{"compound": "Ti13Si3", "space_group": "Pmm2", "system": "V_Ti^{0} defect (site 7 of 9), 32-atom host supercell", "method": "r2SCAN", "average outward displacement of the defect's nearest neighbors [Å]": -0.111, "maximum host-atom displacement [Å]": 1.282}
{"compound": "Ti3Hf2C2N3", "space_group": "C2", "system": "O_C defect (next to 2 Hf and 4 Ti), site fraction 1/10", "method": "PBEsol", "density of states within about 0.4 eV of the Fermi energy [states/eV per atom]": 0.349}
{"compound": "Mo2Se3S", "space_group": "P-1", "method": "r2SCAN+SOC", "density of states within about 0.4 eV of the Fermi energy [states/eV per atom]": 0.276}
{"compound": "Sr2CdAs2", "space_group": "Cmc21", "system": "(100) surface, 6.6 Å film", "method": "LDA", "calculated bandgap [eV]": 0.36}
{"compound": "Mg2NiSi (11-20) surface", "space_group": "P63/mmc", "system": "4.1-Å-thick slab", "method": "PBEsol", "surface energy [J m-2]": 1.17}
{"compound": "InAl3As3Sb (010) surface", "space_group": "Cm", "system": "8.3-Å-thick slab", "method": "r2SCAN+D3(BJ)", "VBM depth below vacuum [eV]": 5.43}
{"compound": "Zr6GeSb2", "space_group": "P-62m", "system": "(10-10) surface, 13.0 Å film", "method": "PBEsol", "density of states within about 0.2 eV of the Fermi energy [states/eV per atom]": 0.871}
{"compound": "CsY2TlSe4", "space_group": "P-6m2", "method": "SevenNet-l3i5 (machine-learned potential)", "bulk modulus K [GPa]": 36}
{"compound": "IrPd2Sn4", "system": "thin film exposing the (10-11) face, around 11 Å in thickness, indices relative to the ordered structure's axes", "method": "PBEsol", "calculated bandgap [eV]": 0.00}
{"compound": "K2PtBr4", "space_group": "P4/mmm", "method": "PBEsol", "calculated widest band gap in the vicinity of the Fermi level [eV]": 1.434, "calculated energy gap between occupied and unoccupied states [eV]": 1.434}
{"compound": "Pd2InSb", "space_group": "P-6m2", "system": "Si_Sb defect, site fraction 1/8", "method": "PBEsol", "substitutional energy [eV]": 0.28}
{"compound": "Mg3La4Ge", "space_group": "P4/mmm", "system": "(110) surface, 11.1 Å film", "method": "HSE06", "density of states within about 0.2 eV of the Fermi energy [states/eV per atom]": 0.626}